First-principles data

We ran HSE06-D3(BJ)//r2SCAN+rVV10 on the ligand transfer Cl* + HI → I* + HCl, which hands I to a top Ni atom (originally bonded to 5 Cl) on NiCl₂ (101̄4) surface (in-plane supercell area: 1.44 nm2) (remark: r2SCAN+rVV10 missed its lab check on barriers; the saddle may be that of another motion) and found that its activation barrier (from the adsorbed state) is 1.03 eV, its transition-state energy (relative to the separated reactants) is 0.60 eV and its reverse barrier (from the adsorbed products) is 1.07 eV. When the reaction O-SnBr3* + H2O → O-SnBr2(OH)* + HBr (co-reactant's ligand exchange; following O-H* + SnBr4 → O-SnBr3* + HBr; the grafted Sn is bonded to two O of the surface) on amorphous InGaZnO₄ surface bearing 6.9 OH groups per nm² (1.16 nm² simulation cell) is calculated with r2SCAN+rVV10 (remark: this method missed its lab check on barriers; a lower path may exist; one patch of a glass that a learned potential made; the barrier may be largely the molecule's release from another site; the saddle may be that of another motion), the activation barrier (from the adsorbed state) is 1.73 eV, the transition-state energy (relative to the separated reactants) is 0.64 eV, the reverse barrier (from an intermediate) is 0.35 eV and the overall barrier (largest rise from any state to a later one, desorption included) is 2.13 eV. When the reaction phenol → OPh* + H* (by O-H scission, opening one of the surface's Si-N bonds) on non-crystalline Si₃N₄ with 4.3 surface NH₂ and 4.3 surface NH per square nanometer (1.16 nm² periodic slab model) is calculated with ωB97M-V//r2SCAN+rVV10 (remark: r2SCAN+rVV10 missed its lab check on barriers; its edge-sharing tetrahedra may be unusually reactive; one patch of a glass that a learned potential made; the slab has a lower form), the activation barrier (from the adsorbed state) is 1.27 eV and the transition-state energy (relative to the separated reactants) is 0.18 eV. When the etch step (*Si)GeH(OH)2 → *SiH + Ge(OH)2(g) (Ge(OH)2 leaving) on Si(111) capped by a monolayer of H, one on each topmost Si (in-plane supercell area: 1.15 nm2) is calculated with r2SCAN+rVV10 (remark: this method missed its lab check on barriers), the activation barrier is 1.73 eV and the reverse barrier (from the adsorbed products) is 1.16 eV. We ran rev-vdW-DF2//r2SCAN+rVV10 on the reaction Hf(NMe2)4 → Hf(NMe2)3* + NMe2* (dissociative adsorption) on bare beta-Ga₂O₃(010) (1.37 nm² simulation cell) (remark: r2SCAN+rVV10 missed its lab check on barriers; a lower path may exist; the saddle may be that of another motion) and found that its activation barrier (from the adsorbed state) is 0.28 eV, its transition-state energy (relative to the separated reactants) is -4.04 eV and its reverse barrier is 1.77 eV. We ran r2SCAN+rVV10 on the etch step (*O)3SiBr + H2O(g) → (*O)2SiBr(OH) + *OH (H2O breaking the Si-O back bond) on hydroxylated α-cristobalite SiO₂(101) (4.9 OH/nm², single silanols) (lateral cell size: 1.63 nm²) (remark: this method missed its lab check on barriers; a lower path may exist) and found that its activation barrier (from the adsorbed state) is 1.86 eV, its transition-state energy (relative to the separated reactants) is 1.21 eV and its reverse barrier is 0.28 eV. When the reaction BH* → B* + H* (decomposition of an adsorbed fragment; the group's H moves to a surface Ge atom that is two bonds from its site) bridging the two atoms of one dimer (Ge and Ge) on Ge-terminated Si(001)-(2×1), clean apart from the reaction site, with Ge as the top atomic layer (2.36 nm² simulation cell) is calculated with RPBE//r2SCAN+rVV10 (remark: r2SCAN+rVV10 missed its lab check on barriers), the activation barrier is 1.56 eV. When the etch step *Hf + *NH2 + HCl(g) → *Hf-Cl + NH3(g) (HCl turning NH2 into NH3) on aminated m-HfO₂(001) (3.8 bridging NH₂/nm², 3.8 bridging OH/nm²) (in-plane supercell area: 1.06 nm2) is calculated with r2SCAN+rVV10 (remark: not checked against measurements; no saddle was found; the barrier from the intact adsorbed state is unknown; the surface is metastable, as it has a lower form), the activation barrier (from the start of the path) is 0.00 eV.